- MgZn2Ga2O6 in R3m: DFT (r2SCAN) density ρ 5.338 g/cm3, average nearest-neighbor distance 1.948 Å, lattice parameter a 3.191 Å, length of lattice vector c 41.32 Å, mean first-shell distance at the Ga site 1.997 Å
- calcia in F-43m: DFT (r2SCAN) density ρ 2.629 g/cm3, average nearest-neighbor distance 2.257 Å, lattice parameter a 5.213 Å, minimum distance from Ca to any other atom 2.257 Å [experimental value: CaO (Fm-3m): density = 3.4 g/cm³ (298 K)]
- Ba4Si3O10 in I4/mmm: DFT (r2SCAN) density ρ 6.383 g/cm3, average nearest-neighbor distance 2.046 Å, lattice parameter a 3.830 Å, length of lattice vector c 28.14 Å, ⟨d⟩ from the Si site to its 6 NNs 1.887 Å
- vanadyl arsenate in P4/nmm: HSE06+D3 density ρ 3.806 g/cm3, lattice parameter a 6.382 Å, ⟨d⟩ from the As site to its 4 NNs 1.686 Å